Calculated properties

| Formula | Symmetry | Theory | Result |
|---|---|---|---|
| (C$_{2}$H$_{6}$OS)(CH$_{2}$Cl$_{2}$) | P$\bar{1}$, No. 2 | r2SCAN+rVV10 | energy above hull (E$_{hull}$) 179 meV atom⁻¹; E$_{coh}$ 3.67 eV per atom; crystal density 1.58 g cm⁻³ |
| C$_{12}$H$_{16}$Cl$_{2}$CuN$_{4}$O$_{8}$ | P$\bar{1}$, No. 2 | HSE | magnitude of the largest Cu magnetic moment within atomic spheres 0.71 Bohr magnetons |
| lutetium tetraboride | P4/mbm, No. 127 | r²SCAN | 450 nm reflectance 33 %; 550 nm reflectance 35 %; 633 nm reflectance 40 %; 650 nm reflectance 42 % |
| C26H36Cd2N2S6 | P-1 | r2SCAN+rVV10 shifted to the HSE06 gap | n (λ = 589 nm, E at 48° to b) 1.75; refractive index at 589 nm for light polarized at 24° to a 1.95; RI at 589 nm (17° from the c axis) 2.03 |
| In$_{2}$SnSe$_{4}$ | P$\bar{4}$2m, No. 111 | HSE | calculated band gap 0.85 eV |
| Tl$_{3}$PuS$_{3}$ | P2$_{1}$/m, No. 11 | r2SCAN+rVV10 shifted to the HSE06 gap | refractive index at 589 nm for light polarized at 22° to a 2.83; refractive index n$_{b}$ at 589 nm 2.93; RI at 589 nm (29° from the c axis) 2.94 |
| MnVO$_{4}$ | Pc, No. 7 | r2SCAN+U | main component V$_{zz}$ of the EFG tensor at Mn 2.34 ×10²¹ V/m²; EFG asymmetry parameter η at the Mn site 0.87; Mn quadrupolar coupling constant C$_{Q}$ (absolute value) 18.6 MHz; highest pure quadrupole resonance frequency of manganese 5.03 MHz; main component V$_{zz}$ of the EFG tensor at V -6.64 ×10²¹ V/m²; EFG asymmetry parameter η at the V site 0.93 |
| Cs$_{2}$CrH$_{4}$F$_{10}$ | P2$_{1}$/c, No. 14 | r2SCAN+U | second-order elastic constant C$_{11}$ 30.6 GPa; second-order elastic constant C$_{12}$ 16.3 GPa; second-order elastic constant C$_{13}$ 12.5 GPa; second-order elastic constant C$_{22}$ 19.7 GPa; second-order elastic constant C$_{23}$ 15.1 GPa; second-order elastic constant C$_{33}$ 23.1 GPa |
| BaCm(CO$_{3}$)$_{2}$F | R$\bar{3}$m, No. 166 | r2SCAN shifted to the HSE06 gap | long-wavelength refractive index 1.73; clamped-ion dielectric permittivity ε(∞) 2.99; refractive index at 589 nm 1.74; zero-frequency electronic birefringence Δn(0) 0.131; optical birefringence at 589 nm 0.138; reciprocal dispersive power 69 |
| Fe$_{9}$ZnSi$_{2}$ | I4/mmm, No. 139 | r2SCAN with spin–orbit coupling | magnetocrystalline anisotropy coefficient 0.99 MJ/m³; magnetic anisotropy ΔE 0.095 meV per magnetic atom; anisotropy field 1.4 T; dimensionless magnetic hardness (κ) 0.61; theoretical maximum energy product 656 kJ/m³; spin magnetization 1.82 T |
| CoFeN$_{2}$ | R3m, No. 160 | r²SCAN | ω$_{p}$ 2.66 eV; rms electron group velocity at E$_{F}$ 2.32 ×10⁵ m/s; interconnect figure of merit ρλ 17.3 ×10⁻¹⁶ Ω m²; smallest intraband plasma frequency 2.57 eV; ħω_p (max) 2.83 eV; ρλ along the most favorable axis 14.9 ×10⁻¹⁶ Ω m² |
| NiV$_{3}$O$_{8}$ | C2, No. 5 | r2SCAN+U | electron band mass 30.00 mₑ |